First-principles data

MgPdPtCu (Pmmm) was studied in r2SCAN meta-GGA, where its Mg–Pd nearest-neighbor distance equals 2.66 Å and its Pt–Cu nearest-neighbor distance equals 2.66 Å.